Calculated properties

crystal  space group  system  method  remark  result
B-doped wurtzite Al0.67Sc0.33N with B on 8.33% of cation sites  -  (0001) film, ε_xx = ε_yy = +2%, single SQS cell (Al28Sc16B4N48)  GGA-PBEsol  not checked against measurements  static permittivity perpendicular to c (at fixed strain) 11.01; static permittivity along c (at fixed strain) 19.94
Ru  P63/mmc  Nb replacing Ru at the peak of the γ-surface path for a 1/3[-12-10] displacement on (10-10)  RPBE on r2SCAN geometries  not checked against measurements; the reference site may not be converged  segregation energy (on the site nearest the fault plane, negative if bound) -0.527 eV
α-quartz SiO2  P3221  Mg on Si's site, net spin 0 μB at charge 0 and 1 μB at charge -1  r2SCAN + one-dimensional multiphonon theory with HSE06 coupling  it has rearranged away from the named sites; the spin is unsure; a lower electronic state was found; one vibration describes it poorly; near or past the s-wave limit, so it only shows fast capture; such values missed their lab check badly, and real capture can be far faster  direct multiphonon capture cross-section at 300 K (hole capture at charge -1) 5.9e-12 cm²
bare monoclinic HfO2(-111)  -  surface O atom (bonded to 3 Hf, and to Hf of the adsorbate; 0.4 Å below the adsorbate-free surface's top heavy atom) beside intact adsorbed Hf(NMe2)4, coverage 0.76 per nm²  HSE06 ΔSCF on r2SCAN+rVV10 geometries  its lab check passed, but had no case like this  core-level O 1s binding energy (from the vacuum level of the adsorbate-free surface, calibrated to one measured line) 535.29 eV; core-level O 1s binding-energy shift (relative to the substrate's own line) -0.19 eV